Formula; Case; Theory; Remark; Diameter of the widest opening once the most weakly held molecule is removed [Å]; Fraction of the surface covered by the molecules' van der Waals spheres; Diameter of the widest opening [Å]; Mean height of the molecules' top atoms above the surface [Å]
bare (0001) face of ruthenium; full inhibitor layer of 1-octanethiol (bound by OctSH → C8H17S* + ½ H2), 1.57 nm² cell, 5.7 molecules per nm²; r2SCAN+rVV10; -; 2.5; 0.99; 0.4; 13.1
amorphous HfO₂ with 6.7 OH/nm²; full inhibitor layer of 1-hexyne (bound by BuCCH + OH* → C6H9* + H2O), 1.19 nm² cell, 5.0 molecules per nm²; r2SCAN+rVV10; "one patch of a glass that a learned potential made; the full layer is unfavourable at 200 °C and 100 Pa"; 2.6; 0.97; 1.2; 5.5
bare TiN(100) surface; full inhibitor layer of butanoic acid (bound by nPrCOOH → C4H7O2* + ½ H2), 1.78 nm² cell, 5.6 molecules per nm²; r2SCAN+rVV10; its electronic state is in doubt; 0.8; 0.98; 0.8; 6.8